Calculated properties

Crystal & Space group & Functional & Minimum center-to-center spacing of two waveguides at a wavelength of 633 nm [nm] \\
\hline
Al2 Mg1 Sb2 Te2 Zn1 & P2$_1$, #4 & MPB, on r2SCAN with the gap of HSE06 & 512 \\
Ge1 O3 Ti1 & R$\bar{3}$, #148 & MPB, on r2SCAN with the gap of HSE06 & 762 \\